DFT results

- WSeO₆ (Cmm2, no. 35), at the lattice parameters of WMoO₆: revTPSS density of states N(E) averaged over approximately E_F ± 0.4 eV 0.266 states/eV per atom